monoclinic CuSrBaSi<sub>2</sub>O<sub>7</sub> (space group P2<sub>1</sub>) by HSE06 => density 4.332 g/cm³, average distance from each atom to its closest neighbor 1.809 Å, length of lattice vector a 5.174 Å, lattice parameter b 8.221 Å, unit-cell edge length c 8.231 Å, conventional unit-cell parameter β 90.72 °
monoclinic Sn<sub>2</sub>CdPbSe<sub>2</sub>S<sub>2</sub> (space group C2/m) by GGA-PBEsol => density 6.551 g/cm³, average distance from each atom to its closest neighbor 2.816 Å, length of lattice vector a 13.53 Å, lattice parameter b 4.103 Å, unit-cell edge length c 7.210 Å, conventional unit-cell parameter β 99.41 °
orthorhombic ordered Mg<sub>0.4</sub>Cd<sub>0.5</sub>Hg<sub>0.1</sub>Te (space group C222) by HSE06 => density 5.112 g/cm³, average distance from each atom to its closest neighbor 2.815 Å, length of lattice vector a 6.533 Å, lattice parameter b 32.51 Å, unit-cell edge length c 6.533 Å, average distance from Cd to its 4 nearest neighbors 2.840 Å
cubic GaCoMo<sub>4</sub>Se<sub>8</sub> (space group F-43m) by r²SCAN => density 6.688 g/cm³, average distance from each atom to its closest neighbor 2.354 Å, length of lattice vector a 10.44 Å, nearest-neighbor distance averaged over Se atoms 2.321 Å
MgHgZn6S4Se4 (space group Fmm2) by HSE06 => density 4.883 g/cm³, average distance from each atom to its closest neighbor 2.421 Å, length of lattice vector a 7.950 Å, lattice parameter b 7.983 Å, unit-cell edge length c 22.75 Å, average distance from Hg to its 4 nearest neighbors 2.596 Å
orthorhombic Ni<sub>2</sub>Cu<sub>2</sub>PtNb (space group Imm2) by r²SCAN => density 11.79 g/cm³, average distance from each atom to its closest neighbor 2.483 Å, length of lattice vector a 4.720 Å, lattice parameter b 4.763 Å, unit-cell edge length c 6.670 Å, average distance from Cu to its 6 nearest neighbors 2.363 Å
monoclinic RuOsTa<sub>2</sub> (space group C2) by r²SCAN => density 16.91 g/cm³, average distance from each atom to its closest neighbor 2.693 Å, average distance from Ru to its 14 nearest neighbors 2.938 Å, average distance from Os to its 14 nearest neighbors 2.938 Å
monoclinic ordered Mg<sub>0.75</sub>Zn<sub>0.25</sub>S<sub>0.5</sub>Se<sub>0.5</sub> (space group Pm) by GGA-PBEsol => density 3.207 g/cm³, average distance from each atom to its closest neighbor 2.424 Å, length of lattice vector a 5.688 Å, lattice parameter b 4.024 Å, unit-cell edge length c 8.151 Å, conventional unit-cell parameter β 90.17 °